First-principles data

formula	symmetry	case	method	near-Fermi-level density of states (DOS, window half-width ≈ 0.2 eV) [states/eV per atom]
tetragonal Th-Pd-In compound Th₂Pd₂In	P4/mbm, #127	(100) surface, 15.6 Å thin film	DFT-HSE06	0.661